Simulation summary

r²SCAN+rVV10 predicts that the band of the C-C stretch of CH bonded to two C (mixed with the bend of CH bonded to two C; the 2nd highest in wavenumber of 4 such; one mode per cell) at the reacting site after the step O-H* + SiPh(OMe)3 → O-SiPh(OMe)2* + MeOH on amorphous SiO2 surface with 4.1 OH groups per nm² (in-plane cell area of 1.5 nm²) (remark: not checked against measurements; one small patch, and a learned potential made the glass; the product may have lower forms) has an infrared intensity (per cell, field normal to the surface) of 0.1 km/mol. PBEsol predicts that the band of the bend of H bonded to Ge and Si (the higher in wavenumber of 2 such; one mode per cell) at the reacting site after the step GeH3* → GeH* + H2(g) (at two bonded surface atoms (Si-GeH3 and Si-H)) on otherwise H-covered Si(110) (1.3 nm² cell) (remark: not checked against measurements; the product may have lower forms) has an infrared intensity (per cell, field normal to the surface) of 2.1 km/mol. r²SCAN+rVV10 predicts that the band of the bend of GeH bonded to three Ge (2 modes per cell) at the reacting site before the step GeH4(g) → GeH3* + H* (at two bonded surface atoms (bare Ge and bare Ge)) on Ge(110) with adsorbed H covering the rest of the surface (in-plane cell area of 1.4 nm²) (remark: not checked against measurements; this method's intensities are noisy on Si and Ge, and weak ones by twofold or more) has an infrared intensity (per cell, field normal to the surface) of 0.6 km/mol. PBEsol gives the band of the Al-O stretch of OH bonded to two Al (mixed with the motion of the slab's own bonds; one mode per cell) at the reacting site after the step O-H* + SiMe2(NMe2)2 → O-SiMe2(NMe2)* + HNMe2 on (0001)-oriented α-Al2O3 with a hydroxylated surface (15.3 bridging OH sites/nm²) (in-plane cell area of 1.4 nm²) (remark: not checked against measurements; the product may have lower forms; less sure, as it couples to atoms that were held) an infrared intensity (per cell, field normal to the surface) of 29 km/mol. rev-vdW-DF2 gives the band of the torsion of CH3 bonded to N (mixed with the torsion of CH3 bonded to C; 2 modes per cell) at the reacting site after the step N-H* + Hf(NEtMe)4 → N-Hf(NEtMe)3* + HNEtMe on β-Si3N4(0001) with 6.0 NH2 and 6.0 NH per nm² (1.5 nm² cell) (remark: not checked against measurements; the product may have lower forms; less sure, as it couples to atoms that were held) an infrared intensity (per cell, field normal to the surface) of 5.6 km/mol.